{"formula": "reduced-density amorphous InGaZnO₄ (ρ = 5.53 g cm⁻³)", "case": "Ga atom (bonded to 5 O; 3.38 Å from the defect) at interstitial H (charge -1; as H on metal; nearest metals Zn at 1.8 Å, In at 1.9 Å, Ga at 2.6 Å, Zn at 2.7 Å and Ga at 3.4 Å)", "xc": "r2SCAN", "remark": "not checked against measurements; a learned potential made the glass; usually not the lowest form at this charge; without the cell's charged background, about 0.2 eV higher per unit of positive charge; with the core hole its sign may differ", "initial-state Ga 1s core-level binding energy shift relative to the Ga average in the defect-free film [eV]": 0.42, "initial-state gallium 1s core-electron binding energy minus that of the same atom without the defect [eV]": -0.01}